Y3VFe8 [R3m] was studied in DFT (r2SCAN), where its nearest-neighbour spacing d(Fe–Fe) equals 2.52 Å, its Y–Fe nearest-neighbor distance equals 2.91 Å and its V–Fe nearest-neighbor distance equals 2.92 Å.